Calculated properties

hexagonal WN (space group P-6m2), (11-20) surface plane, d_slab = 5.7 Å by PBE -> electronic DOS in a window of about ±0.2 eV centered on the Fermi energy 0.333 states/eV per atom
InBi (space group P4/nmm) by PBEsol (remark: doubtful) -> electronic DOS in a window of about ±0.2 eV centered on the Fermi energy 0.290 states/eV per atom
Mo3WSi8 (space group Immm), (010) surface, 3.9 Å film by WC -> electronic DOS in a window of about ±0.2 eV centered on the Fermi energy 1.123 states/eV per atom
PtSn4-type IrSn4, (110) surface plane, d_slab = 5.6 Å by r2SCAN -> electronic DOS in a window of about ±0.2 eV centered on the Fermi energy 0.503 states/eV per atom
Ru2GaBi (space group P21), (001) surface, 10.1 Å film by PBE -> electronic DOS in a window of about ±0.2 eV centered on the Fermi energy 1.025 states/eV per atom
Cu, (111)-cut slab, approximately 10 Å thick, with Au on the outermost Cu sites by PBEsol -> electronic DOS in a window of about ±0.2 eV centered on the Fermi energy 0.290 states/eV per atom
FeB-type HfSi, (001) surface plane, d_slab = 10.3 Å by PBEsol -> electronic DOS in a window of about ±0.2 eV centered on the Fermi energy 0.600 states/eV per atom
Zr3Ru3VSi2 (space group P-62m) by PBE -> electronic DOS in a window of about ±0.2 eV centered on the Fermi energy 0.667 states/eV per atom
Ag, (001) film, about 10 Å thick by RPBE -> electronic DOS in a window of about ±0.2 eV centered on the Fermi energy 0.260 states/eV per atom
CrNbS2Se2 (space group P2/m), sheet, 1 layer by rev-vdW-DF2 -> electronic DOS in a window of about ±0.2 eV centered on the Fermi energy 0.452 states/eV per atom, spin polarization near the Fermi level 17.93 %, highest spin moment of any atom 2.390 Bohr magnetons
TiCrN2 (space group P4/mmm), (110) surface plane, d_slab = 4.2 Å by PBEsol -> electronic DOS in a window of about ±0.2 eV centered on the Fermi energy 0.545 states/eV per atom, spin polarization near the Fermi level 16.55 %, highest spin moment of any atom 1.567 Bohr magnetons
TiVSi4 (space group Amm2), (010) surface plane, d_slab = 3.5 Å by PBEsol -> electronic DOS in a window of about ±0.2 eV centered on the Fermi energy 1.221 states/eV per atom
Ta2NbRu3 (space group P4/mmm), (110) surface plane, d_slab = 4.3 Å by PBEsol -> electronic DOS in a window of about ±0.2 eV centered on the Fermi energy 1.213 states/eV per atom
MoP2 (space group C2/m), (100) surface, 11.1 Å film by PBEsol -> electronic DOS in a window of about ±0.2 eV centered on the Fermi energy 0.371 states/eV per atom
Ge3Si2C (space group Imm2) by r2SCAN -> electronic DOS in a window of about ±0.2 eV centered on the Fermi energy 0.031 states/eV per atom
Ni3Sn (space group P63/mmc), (0001) surface, 4.2 Å film by WC -> electronic DOS in a window of about ±0.2 eV centered on the Fermi energy 1.417 states/eV per atom
Al2Cu (space group Immm), (001) surface, 8.3 Å film by PBEsol -> electronic DOS in a window of about ±0.2 eV centered on the Fermi energy 0.274 states/eV per atom
NbMn (space group Cmmm), (010) surface, 11.3 Å film by PBE -> electronic DOS in a window of about ±0.2 eV centered on the Fermi energy 1.019 states/eV per atom, spin polarization near the Fermi level 12.29 %, highest spin moment of any atom 2.054 Bohr magnetons
CuPt-ordered In2AsSb by PBEsol (remark: doubtful) -> electronic DOS in a window of about ±0.2 eV centered on the Fermi energy 0.035 states/eV per atom
Hf2Au (space group I4/mmm), (001) surface plane, d_slab = 11.5 Å by PW91 -> electronic DOS in a window of about ±0.2 eV centered on the Fermi energy 1.385 states/eV per atom
hcp Pt (space group P6_3/mmc), (11-20) surface plane, d_slab = 6.9 Å by RPBE -> electronic DOS in a window of about ±0.2 eV centered on the Fermi energy 1.673 states/eV per atom
Hf2GeSi3 (space group C2), (100) surface plane, d_slab = 4.4 Å by PBEsol -> electronic DOS in a window of about ±0.2 eV centered on the Fermi energy 0.567 states/eV per atom
Co2AsI (space group P-6m2) by BLYP -> electronic DOS in a window of about ±0.2 eV centered on the Fermi energy 0.819 states/eV per atom, Fermi-surface average of vF 2.856 10⁵ m/s
YRu2Si2 (space group I4/mmm) by r2SCAN -> electronic DOS in a window of about ±0.2 eV centered on the Fermi energy 0.456 states/eV per atom